Calculated properties

When Sr2LaNiO5 [Cmc21] is calculated with DFT (r2SCAN), the magnetic moment per atom is 0.00 μB/atom.